* GaNbO₄ (#12): HSE06 calculated VBM–CBM gap 5.12 eV
* Zr₄P₃Te₂ (#164), spin-orbit: if heavy: the bands' velocities (r2SCAN, with PBEsol's spin-orbit correction) plasma frequency (r2SCAN, with any SOC correction) 3.43 eV
* SrNiCuP₂ (#119): r2SCAN net magnetization 0.00 μB per atom
* BiInTeSe (R3m): HSE06+D3 net magnetization 0.00 μB per atom
* Mg2SnGeN4 (Pmn21): DD-RSH-CAM with spin-orbit coupling calculated VBM–CBM gap 3.28 eV
* Mg₃GeSb₄(BF₄)₄F₁₈ (#1): r2SCAN, static, by perturbation theory maximum co-polarised NLO coefficient d in the static limit 1.60 pm/V, powder-averaged static SHG coefficient 0.91 pm/V
* GeTa₂O₆ (#15): r2SCAN with the gap of HSE06, with independent particles maximum principal index of refraction at λ = 532 nm 2.47
* RbTlCdSe₃ (#63): r2SCAN+rVV10 cell volume per atom 29.5 Å³ per atom
* B₃AsSe₂ (#160): r2SCAN+rVV10 cell volume per atom 15.5 Å³ per atom
* CdZn2O3 (Cc): r2SCAN r2SCAN Boltzmann-transport lattice thermal conductivity κl along the best-conducting direction at room temperature 11.02 W/m·K
* Sn2GeTeSe2 (Pnma), temperature: 300, mass of: Ge, mass: 118.7: Boltzmann equation in PET-MAD, on a structure that the potential relaxed and DFT didn't, with Ge's mass set to 118.7 κC/(κP + κC) at room temperature (MLIP-based phonon BTE, mass substitution on one element) 8.81 %, Γ_4ph/Γ_total of heat-carrying modes (300 K, MLIP-based BTE, modified mass for one element) 13.9 %, mean free path above which phonons carry half of the heat at room temperature (Boltzmann transport equation, machine-learned potential, altered mass for one element) 14.8 nm, a-axis phonon thermal conductivity κph at room temperature (Boltzmann transport, machine-learned force field, one element's mass artificially changed) 0.38 W/m·K, κL along b at room temperature (BTE, MLIP, one element's mass modified) 3.24 W/m·K, phonon thermal conductivity in the c direction at room temperature from the Boltzmann transport equation using a machine-learned interatomic potential, with one element's mass altered 1.01 W/m·K
* BiGe₂O₆ (#162), (101̄2) facet: r2SCAN+rVV10 surface energy 0.99 J m⁻²
* TiAuTl (#216): r2SCAN density ρ 11.62 g/cm³, energy above the convex hull of competing phases 221 meV atom⁻¹, cohesion energy 3.49 eV per atom
* Li₂ZnTe₂ (#43): r2SCAN r2SCAN electronic dielectric constant 6.18
* Mg₃GaN (#221), (310) facet: r2SCAN electron work function 3.57 eV
* Ba₂MoO₅ (#33): r2SCAN compression modulus 68 GPa
* La₆Al₁₄Sn₁₈Ge₂Sb₁₉ (#164): r2SCAN formation enthalpy -0.37 eV per atom
* RbCuTeS₃ (#14): r2SCAN+rVV10 formation enthalpy -0.54 eV per atom
* In₃Se₄ (#166): r2SCAN, from the Fermi surface average Drude plasma frequency calculated with r2SCAN 3.35 eV
* LiLuSn (#216), temperature: 300, bands: hse06, carriers: holes, doping: 19: strained cells' levels (r2SCAN, without spin-orbit coupling) DP constant for holes 2.5 eV
* Re₇Ir (#51): r2SCAN density ρ 21.27 g/cm³, energy above the convex hull of competing phases 11 meV atom⁻¹, cohesion energy 7.60 eV per atom, electronic density of states at the Fermi level N(EF) 0.70 per eV per atom
* Li₅Be₂B₂ (#164): r2SCAN cell volume per atom 10.3 Å³ per atom
* CdV₄O₁₁ (#12): r2SCAN cell volume per atom 13.8 Å³ per atom
* NaTmZnS₃ (#160): HSE06 (remark: 4f levels left out) calculated VBM–CBM gap 3.16 eV